InSbGaAl2As5 (Cm, monoclinic) / PET-MAD-S 1.6 (machine-learned potential) (remark: doubtful: the cell and its end members may not have kept one structure) / energy of mixing from In2GaAl2As5 and Sb2GaAl2As5 in the Cm structure 35.40 meV/atom